## Pt₁₂RuNi₃ (space group P4/mmm)
r²SCAN results
average partial charge on nickel by Bader partitioning: 0.54 e
average partial charge on ruthenium by Bader partitioning: 0.59 e
average partial charge on platinum by Bader partitioning: -0.18 e